Simulation summary

Formula; Space group; Case; Method; Remark; Result
MgZn2Te3; P63mc; -; GGA-PBEsol; -; hole mass (harmonic mean over directions) 0.262 m_e
PbSb2O6-type SrSb2O6; P-31m; -2% uniaxial strain along [0001]; PBE+D3(BJ); doubtful; hole mass (harmonic mean over directions) 3.629 m_e
BeCdSSe; R3m; -; WC; -; hole mass (harmonic mean over directions) 0.379 m_e
Ga2O3; Pbcn; -; GGA-PBEsol; doubtful; hole mass (harmonic mean over directions) 2.132 m_e
cubic perovskite SnTiO3; -; on the lattice of PbTiO3; r2SCAN+rVV10; -; hole mass (harmonic mean over directions) 0.369 m_e
BaCdOSe; Pm; -; r²SCAN; -; hole mass (harmonic mean over directions) 0.451 m_e
MoSeTe; R3m; -; rVV10; -; hole mass (harmonic mean over directions) 1.079 m_e
HfTiO4; Pnc2; +2.4% biaxial strain in the (001) plane, other dimensions held; LAK; -; hole mass (harmonic mean over directions) 1.579 m_e
CdZnIn4O8; F-43m; at 20 GPa; r²SCAN; doubtful; hole mass (harmonic mean over directions) 1.712 m_e
KNaAl2Te4; I422; -; GGA-PBEsol; -; "hole mass (harmonic mean over directions) 0.529 m_e; shear modulus (Hill average) 13.44 GPa; Young's modulus (Hill average) 33.78 GPa; elastic constant C11 33.41 GPa; elastic constant C12 18.07 GPa"
LaCuS2; P21/c; at 16 GPa; GGA-PBEsol; -; hole mass (harmonic mean over directions) 0.364 m_e
Pb2HfZrO6; R3m; -1.2% biaxial strain in the (11-20) plane; GGA-PBE; doubtful; hole mass (harmonic mean over directions) 0.833 m_e
MgSnSi2O7; C2; -; GGA-PBEsol; doubtful; hole mass (harmonic mean over directions) 2.327 m_e
SnSSe; -; 2D form; LDA; -; hole mass (harmonic mean over directions) 0.349 m_e
La2ZnZrO6; Fm-3m; -; LDA; doubtful; hole mass (harmonic mean over directions) 0.768 m_e
Al2InGaO6; P-3m1; +1.5% uniaxial strain along [0001]; LDA; doubtful; hole mass (harmonic mean over directions) 1.516 m_e